First-principles data

aqueous [MoO₂(C₆H₄O₂)(OH)(H₂O)]⁻ ion, octahedral, singlet, ligand bound by 2 phenolic O; ligand, in any protonation state: catecholate by B3LYP-D4/C-PCM with 12 explicit outer waters → mean bond length from Mo to the ligand's phenolic O 2.093 Å, mean bond length from Mo to oxo 1.719 Å, mean bond length from Mo to hydroxide 1.898 Å, mean bond length from Mo to water 2.444 Å, number of hydrogen bonds donated to the outer waters 3, number of hydrogen bonds accepted from the outer waters 6
aqueous [MoO₃(C₉H₆NO)(H₂O)]⁻ ion, octahedral, singlet, ligand bound by 1 phenolic O and 1 ring N; ligand, in any protonation state: 8-hydroxyquinolinate by B3LYP-D4/C-PCM with 12 explicit outer waters → mean bond length from Mo to the ligand's phenolic O 2.108 Å, mean bond length from Mo to the ligand's ring N 2.323 Å, mean bond length from Mo to oxo 1.753 Å, mean bond length from Mo to water 2.339 Å, number of hydrogen bonds donated to the outer waters 2, number of hydrogen bonds accepted from the outer waters 7